Calculated properties

Compound  Symmetry  Functional  Remark  Energy of mixing from LaAlO3 and LaScO3 in the R-3c structure [meV/atom]
La2ScAlO6  R-3  PBE0  doubtful: it includes the strain energy of another functional's geometry  10.92